Calculated properties

According to r2SCAN, Sc₃GeN₂ (#194) has a formation enthalpy of -1.7 eV atom⁻¹. At the r2SCAN+rVV10 with HSE06 band edges level, a film of KSnAs(101̄0) [P6₃mc] on GeTe(100) [Fm3̄m] shows a valence band offset (KSnAs relative to GeTe) of 0.467 eV and a conduction band offset (KSnAs relative to GeTe) of 1.05 eV. At the r2SCAN level, GeNbTe₆ (#6) shows an average volume per atom of 30 Å³ per atom. At the r2SCAN+rVV10 with HSE06 band edges level, F-43m BP(110) on I4/mmm Ba2PbO4(110), fit 2 shows a valence band offset (BP relative to Ba₂PbO₄) of 1.12 eV and a conduction band offset (BP relative to Ba₂PbO₄) of 0.662 eV. At the r2SCAN+rVV10 with HSE06 band edges level, a film of AlGa₃N₄(010) [Cm] [wurtzite (11-20)] on YOF(0001) [R3̄m] shows a valence band offset (AlGa₃N₄ relative to YOF) of 2.01 eV and a conduction band offset (AlGa₃N₄ relative to YOF) of -0.914 eV. At the r2SCAN+rVV10 level, the Pd(111)–monolayer Bi₂Te₃ interface shows an unrelaxed W_sep of 1.75 J/m², a height of the monolayer above the substrate surface of 2.17 Å, a work function Φ of the contact of 5.20 eV and a vacuum-level shift ΔE_vac upon sheet adsorption of -0.526 eV. At the r2SCAN+rVV10 with HSE06 band edges level, a film of BaO₂H₂(101̄) [P2₁/c] on SnSe(111) [Cmcm] shows a valence band offset (BaO₂H₂ relative to SnSe) of -3.41 eV and a conduction band offset (BaO₂H₂ relative to SnSe) of 2.58 eV. According to r2SCAN+rVV10 with HSE06 band edges, P4/nmm ZrS(001) on Pnma Ca2Si(100) (remark: this method failed a lab check: a barrier's change between two metals on one substrate) has an electron Schottky barrier of 0.776 eV and a hole Schottky barrier of -0.0997 eV. According to r2SCAN+rVV10 with HSE06 band edges, Au(100) [Fm3̄m] on top of MgS(100) [Fm3̄m] (remark: this method failed a lab check: a barrier's change between two metals on one substrate) has an electron Schottky barrier of 2.00 eV and a hole Schottky barrier of 1.83 eV. At the r2SCAN+rVV10 level, CaNb₂O₆(100) [Pbcn] grown on MgMoN₂(101̄0) [P6₃/mmc], coincidence cell 2 shows an ideal work of separation (W_sep) of 1.30 J/m², a closest atomic contact across the interface of 2.14 Å and a dipole potential step across the interface of -2.94 eV. At the r2SCAN with HSE06 band edges level, the Rh₂Si/Ge(110) interface shows an electron Schottky barrier of 0.426 eV and a hole Schottky barrier of 0.226 eV. According to r2SCAN+rVV10 with HSE06 band edges, NiSb(101̄1) [P6₃/mmc] on top of MoS₂(0001) [R3m] (remark: this method failed a lab check: a barrier's change between two metals on one substrate) has an electron Schottky barrier of 0.591 eV and a hole Schottky barrier of 0.819 eV. At the r2SCAN+rVV10 with HSE06 band edges level, P42/mnm SnO2(100) on F-43m CdTe(110) shows a valence band offset (SnO₂ relative to CdTe) of -2.52 eV and a conduction band offset (SnO₂ relative to CdTe) of -0.958 eV. According to r2SCAN+rVV10, C2 Ni5Ge3(100) on P63/mmc InSe(0001) (remark: this method failed a lab check: work of separation) has an ideal work of separation (W_sep) of 0.899 J/m². At the r2SCAN+rVV10 level, YScO₃(110) [Pnma] grown on FeP₂(001) [Pnnm], coincidence cell 2 shows an ideal work of separation (W_sep) of 1.75 J/m², a closest atomic contact across the interface of 1.67 Å and a dipole potential step across the interface of -0.919 eV. According to r2SCAN, CrHf on a-ZrO₂ (remark: a learned potential made the glass; this method failed a lab check: effective work function on HfO₂) has a metal gate effective work function of 3.74 eV. According to r2SCAN+rVV10, FeNi₃(111) [Pm3̄m] grown on GeSb₂Te₄(0001) [R3̄m] (remark: this method failed a lab check: work of separation) has an ideal work of separation (W_sep) of 1.47 J/m². According to r2SCAN+rVV10, Ag(001) on ZnWO4(010) (wolframite structure) has an interfacial spacing d of 2.23 Å. At the r2SCAN+rVV10 level, CoSi₂(110) [Fm3̄m] grown on PrOBr(001) [P4/nmm] shows a closest atomic contact across the interface of 3.00 Å and a dipole potential step across the interface of 0.403 eV. At the r2SCAN+rVV10 level, SrPd₅(112̄1) [P6/mmm] grown on Nb₆C₅(111̄) [C2/m] shows an ideal work of separation (W_sep) of 3.82 J/m², a closest atomic contact across the interface of 2.08 Å and a work function of SrPd₅ minus that of Nb₆C₅ of 0.449 eV. At the r2SCAN+rVV10 level, chromium trioxide (#40) shows a G-modulus of 10 GPa and an E-modulus of 26 GPa. At the r2SCAN+rVV10 level, In(110) [I4/mmm] grown on Ta₄N₅(100) [I4/m], coincidence cell 4 shows an ideal work of separation (W_sep) of 1.55 J/m², a closest atomic contact across the interface of 2.45 Å and a work function of In minus that of Ta₄N₅ of 0.604 eV. According to r2SCAN+rVV10 with HSE06 band edges, Fm-3m MgO(100) on P63/mmc GaS(0001) has a valence band offset (MgO relative to GaS) of -0.307 eV and a conduction band offset (MgO relative to GaS) of 4.11 eV. At the r2SCAN+rVV10 level, monolayer BiOCl stacked on monolayer SnS shows an adhesion energy of 13.6 meV/Å², a vdW gap width of 3.35 Å and an interlayer dipole step of -0.0366 eV. At the r2SCAN+rVV10 level, SrTe(100) [Fm3̄m] grown on RbBr(100) [Fm3̄m], coincidence cell 2 shows an ideal work of separation (W_sep) of 0.212 J/m², a closest atomic contact across the interface of 3.36 Å and a dipole potential step across the interface of 0.461 eV. According to r2SCAN+rVV10, Ni₃S₂(011̄2) [R32] grown on KCuO₂(110) [Cmcm] (remark: this method failed a lab check: work of separation) has an ideal work of separation (W_sep) of 1.41 J/m². At the r2SCAN+rVV10 with HSE06 band edges level, F-43m CuI(110) on I-42d CuInS2(101) shows a valence band offset (CuI relative to CuInS₂) of 0.381 eV and a conduction band offset (CuI relative to CuInS₂) of 1.75 eV. Experimentally, the interface of CuI with CuInS2 has a valence band offset of 0.1 eV (in size, core-level XPS). At the G0W0 from r2SCAN, before the exciton level, Zn2InSbO6 (R3) shows a calculated G0W0 band gap without excitonic effects of 3.53 eV. At the r2SCAN+rVV10 with HSE06 band edges level, TiC(100) [Fm3̄m] on top of GdGaO₃(001) [Pnma] (remark: this method failed a lab check: a barrier's change between two metals on one substrate; 4f levels left out) shows an electron Schottky barrier of 2.58 eV and a hole Schottky barrier of 3.25 eV. At the r2SCAN level, a (302̄)-oriented surface of Y₂Mo₃Si₄ (#14) shows an E_vac − EF of 3.7 eV. At the r2SCAN+rVV10 level, NiSb₂(101) [Pnnm] grown on Rb₂HgO₂(001) [I4/mmm] shows a closest atomic contact across the interface of 3.70 Å and a dipole potential step across the interface of 1.75 eV. At the r2SCAN+rVV10 level, P4mm PbTiO3(100) on P21/c XeF3(010) shows an ideal work of separation (W_sep) of 1.07 J/m², a closest atomic contact across the interface of 1.82 Å and a dipole potential step across the interface of -0.338 eV.